Formula, Space group, Case, Method, Remark, Result
bond cleavage in N2H4* to yield NH2NH* and H* on Rh(111) with an acetylacetonate adlayer of 1.9 ligands nm⁻², -, "1.57 nm² cell, acac: acetylacetonate", harmonic transition-state theory on r²SCAN+rVV10//rev-vdW-DF2, "the same calculation in rev-vdW-DF2 missed its lab check on clean surfaces' barriers; the barrier may be too high, as the path starts above the reactants' lowest state; any barrier to entering the layer is left out; the slab's lower magnetic state isn't used", "log10 of the reaction probability per collision from the gas (300 °C, if the layer doesn't block it) 0.0"
gas-phase dissociation InMe2(NC4H8)⁻ → InMe2⁻ + NC4H8, -, ligand: pyrrolidino, ωB97M-V//ωB97X-D3(BJ), not checked against measurements, dissociation energy at 0 K 1.75 eV
Cu2O(100) with 5.6 bridging OH per nm² (a model of copper's native oxide), -, "reaction [C2H5O]* + Ru(tmm)(CO)3 → [C2H5O]Ru(tmm)(CO)2* + CO (Ru(tmm)(CO)3 = tricarbonyl(trimethylenemethane)ruthenium) at a full inhibitor layer of ethanol (bound by EtOH + OH* → C2H5O* + H2O; 5.6 per nm²), less one molecule per cell,, 1.43 nm² cell", optB88-vdW//r²SCAN+rVV10, "not checked against measurements; a surface atom is drawn up, over an unknown barrier", reaction energy (from the separated reactants to the adsorbed products) 1.65 eV; reaction energy (from the separated reactants to the separated products) 2.76 eV
gas-phase ion-pair formation e⁻ + LaH(vinyl)2 → LaH(vinyl)⁺ + C2H3⁻ + e⁻, -, -, CCSD(T)//ωB97X-D3(BJ), not checked against measurements, thermochemical threshold energy at 0 K 7.89 eV
homogeneous gas reaction in which W(CO)5 oxidatively adds CH4 to afford WH(CH3)(CO)5, -, -, transition-state theory with Eckart tunneling on r²SCAN-D4//ωB97X-D3(BJ), the same calculation in ωB97M-V missed its lab check on rates; may be far slower at low pressure, "log10 of the rate constant in cm³ molecule⁻¹ s⁻¹ (100 °C, high-pressure limit) -24.1; log10 of the rate constant in cm³ molecule⁻¹ s⁻¹ (200 °C, high-pressure limit) -21.5; log10 of the rate constant in cm³ molecule⁻¹ s⁻¹ (300 °C, high-pressure limit) -19.8; log10 of the rate constant in cm³ molecule⁻¹ s⁻¹ (400 °C, high-pressure limit) -18.6"
ceria (CeO2), Fm-3m, "Si on Ce's site, with the pure elements as reservoirs", r²SCAN with HSE06 band edges, not checked against measurements, formation energy with Fermi level in mid gap 4.84 eV; most stable charge with Fermi level in mid gap 0.00 e
amorphous InGaZnO4, -, "In atom (bonded to 6 O; 2.88 Å from the defect) at interstitial H (charge +1; as a hydroxyl; nearest metals In at 2.4 Å, In at 2.7 Å, Zn at 2.8 Å, Ga at 2.8 Å and In at 2.9 Å)", r²SCAN, "not checked against measurements; a learned potential made the glass; without the cell's charged background, about 0.2 eV higher per unit of positive charge; with the core hole its sign may differ", initial-state In 1s binding-energy shift (relative to its element's mean in the defect-free film) 0.29 eV; initial-state In 1s binding-energy shift (relative to the same atom without the defect) -0.01 eV
alpha-quartz SiO2, P3221, "interstitial N, charge +1, atom: O with 1 N at 1.22 Å, part of the defect", r²SCAN, -, Bader charge of O (ground state) -0.37 e
tantalum, "Im-3m, no. 229", "Si randomly substituted for Ta, 6.0 per 100 lattice sites, atoms at rest, averaged over directions", LDA + Kubo-Greenwood on PBEsol geometries, not checked against measurements, residual resistivity 30.8 μΩ cm; residual resistivity per defect concentration 5.1 μΩ cm per % of sites
wurtzite cadmium selenide, "P6_3mc, no. 186", "fluorine substituting for selenium (FSe), with the pure elements as reservoirs", rev-vdW-DF2 with HSE06 band edges, not checked against measurements, formation energy with Fermi level in mid gap -1.78 eV; most stable charge with Fermi level in mid gap 1 e
hydroxylated wurtzite ZnO(0001) (5.6 bridging OH/nm²), -, "O atom (in C2H5O3Zn; bonded to 2 O) of the adsorbed product of the step O-ZnEt* + O3 → O-Zn(CH2CH2-OOOH)* (earlier: ZnEt2 binds at O-H and loses Et as C2H6), coverage 0.92 per nm²", r²SCAN on r²SCAN+rVV10 geometries, "the slab has an unscreened polarization field; the product may have lower forms; less sure, as electrons probably drifted into a level that the hole pulls down", "Bader charge of O (with the core hole, counting its charge) -0.07 e; adsorbate's gain of Bader electrons with the core hole (which overstates the charge transfer) 0.35"
formation of RhF2* and CH3CH(CH2)CH3* from Rh(CH3CH(CH2)CH3)F2* on RhAl(110) terminated by both Al and Rh atoms, -, -, rev-vdW-DF2, "this method missed its lab check; no saddle, as the path falls straight to the products", energy of the proposed path's top above the adsorbed reactant 0.97 eV
freestanding (001)-oriented rutile TiO2 (P42/mnm) film 5 cation layers thick, -, bare, r²SCAN on r²SCAN+rVV10 geometries, not checked against measurements; these methods wrongly put other TiO2 phases below rutile, energy relative to the bulk rutile (P42/mnm) phase 967.9 meV per cation
perovskite SrTiO3 with 2 Ga substituting for Ti and 1 O vacancy per 4 formula units, -, "lowest arrangement found, stress-free, space group Amm2, pseudocubic axes a ≤ b ≤ c", PBEsol on r²SCAN+rVV10 geometries, not checked against measurements, mean Born effective charge of Ti along a 5.22 e; mean Born effective charge of Ti along b 6.85 e; mean Born effective charge of Ti along c 4.50 e; mean Born effective charge of O along a -2.60 e; mean Born effective charge of O along b -2.74 e; mean Born effective charge of O along c -2.40 e
aqueous cleavage of the Si-O bond of SiF2-O in the ring SiF2O(SiH2O)4 (a cluster model of SiO2) by acid hydrolysis with H3O⁺, -, "3 further explicit waters, etchant at 1 mol/L, associative path", PBE0-D3(BJ)/SMD//B3LYP-D4, "this method missed its lab check; probably too high, as the hydronium must stay beside the bond", "Gibbs energy of the third intermediate relative to the separated reactants (adduct, 25 °C) 71.2 kJ/mol; Gibbs energy of the fourth transition state relative to the separated reactants (Si-O breaks, 25 °C) 76.6 kJ/mol; Gibbs energy of the product complex relative to the separated reactants (25 °C) 46.2 kJ/mol"
"(001)-oriented silicon (2×1 surface, bare apart from the active site)", -, "band of the Si-H stretch of SiH bonded to three Si (one mode per cell) at the reacting site before the step Cl* + H* → HCl(g) (at the two atoms of one dimer (Si-Cl and Si-H)), 2.4 nm² cell", rev-vdW-DF2, -, mean length of the stretching bonds 1.503 Å